a-In-Zn-O (cation ratio In:Zn = 1:3), O atom (bonded to 4 Zn; 3.73 Å from the defect) at interstitial H (charge +1; as a hydroxyl; nearest metals Zn at 2.4 Å, Zn at 2.4 Å, Zn at 2.5 Å, Zn at 2.5 Å and In at 3.0 Å) / LAK on r2SCAN geometries (remark: such values missed their lab check; a learned potential made the glass; includes a lasting rearrangement of the glass; the sign means little, as η is near 1) / nuclear quadrupole coupling constant C_Q of ¹⁷O: -2.42 MHz
amorphous In-Ga-Zn oxide (In:Ga:Zn = 3:2:1), O atom (bonded to 1 In and 2 Ga; 2.40 Å from the defect) at an O vacancy holding one H (charge -1; as H on metal; the missing O was bonded to 1 In, 2 Ga and 1 Zn; nearest metals Ga at 1.8 Å, Ga at 2.2 Å, In at 2.5 Å, Ga at 3.0 Å and Zn at 3.2 Å) / HSE06 on r2SCAN geometries (remark: such values missed their lab check; a learned potential made the glass; it may ionize in a larger cell; metals trap two of the electrons, and in HSE06 such forms are almost never as stable as charge +1; includes a lasting rearrangement of the glass) / nuclear quadrupole coupling constant C_Q of ¹⁷O: 5.17 MHz
a-In-Ga-O (cation ratio In:Ga = 1:2), O atom (bonded to 1 In and 2 Ga; 3.20 Å from the defect) at an O vacancy with one H 3.4 Å away (charge +1; as H on metal; the missing O was bonded to 1 In and 3 Ga; the metals nearest to the vacant site are Ga at 1.8 Å, Ga at 2.0 Å, Ga at 2.2 Å, In at 2.7 Å and Ga at 3.3 Å) / r²SCAN (remark: such values missed their lab check; a learned potential made the glass) / nuclear quadrupole coupling constant C_Q of ¹⁷O: 5.48 MHz / EFG tensor asymmetry: 0.19
amorphous In-Zn oxide (In:Zn = 5:1), O atom (bonded to 3 In; 3.48 Å from the defect) at interstitial H (charge +1; as a hydroxyl; nearest metals Zn at 2.4 Å, In at 2.7 Å, In at 2.8 Å, In at 3.0 Å and In at 3.5 Å) / r²SCAN (remark: such values missed their lab check; a learned potential made the glass) / nuclear quadrupole coupling constant C_Q of ¹⁷O: 3.39 MHz / EFG tensor asymmetry: 0.58